Simulation summary

an O vacancy with added H near the interface of SiO2 on Si(001), 0.5 Å into the amorphous SiO2 from interface 1 by DFT-HSE06 (remark: one site in one model; not checked against measurements) → Eb,H (positive if bound) w.r.t. interstitial H 2.3 Å into amorphous SiO2 at EF = EV(Si) 0.76 eV, E_bind(H) referenced to H interstitial 2.3 Å deep in a-SiO2, EF = (EV + EC)/2 of Si, positive for binding 0.76 eV